First-principles data

With LDA on r²SCAN+rVV10 geometries, we obtain for an unsupported 6-cation-layer (001) slab cleaved from ferroelectric o-HfO2 (Pca21) (polar axis c, 1×2 cell, with 2 × (OH⁻ added on the positive face and H⁺ added on the negative face), doped with 1 Al for Hf and 1 interstitial H per 52 Å² cell, dopants in the middle layers) (remark: not checked against measurements) a dissolution energy of aluminium from α-alumina and H2O, with monoclinic HfO2 as by-product of 0.411 eV per Al.